Crystal; Symmetry; Theory; Vzz(Hf) [×10²¹ V/m²]; η of the EFG at Hf; Magnitude of the Hf quadrupole coupling constant [MHz]; Position of the highest-frequency peak in the hafnium NQR spectrum [MHz]; Vzz(Ge) [×10²¹ V/m²]; η of the EFG at Ge
HfGe; P6_3/mmc, hexagonal; r2SCAN; -6.44; 0.00; 525; 112; 13.7; 0.00